First-principles data

Formula	Case	Functional	Remark	¹⁷O NMR quadrupolar coupling parameter C_Q [MHz]
amorphous InGaZnO4 of low density (5.53 g/cm³)	O atom (bonded to 1 In and 2 Ga; 3.73 Å from the defect) at interstitial H (charge -1; as H on metal; nearest metals Zn at 1.6 Å, Zn at 1.7 Å, Zn at 2.9 Å, Zn at 3.1 Å and In at 3.3 Å)	HSE06 on r2SCAN geometries	such values missed their lab check; a learned potential made the glass; usually not the lowest form at this charge	5.50